[DD-PBE0 on HSE06 geometries] bixbyite indium oxide, vacancy–Hf complex (V(In)–Hf(In)), charge -1, spin 1/2, on the In site with 6 O at a mean 2.18 Å and the In site with 6 O at a mean 2.19 Å, about C1 symmetry, nucleus: Hf with 6 O at 1.97 to 2.24 Å, part of the defect, 5.39 Å from the atom with the most spin (remark: this charge is never the stable one): spin-up minus spin-down electron count in the atom's Voronoi cell = 0.000 electrons
[PBEsol on HSE06 geometries] monoclinic hafnium oxide, Ti–Lu complex (Ti(Hf)–Lu(Hf)), charge 0, spin 1/2, about C1 symmetry, nucleus: Hf with 7 O at 2.04 to 2.23 Å, 2.23 Å from the atom with the most spin: spin-up minus spin-down electron count in the atom's Voronoi cell = -0.009 electrons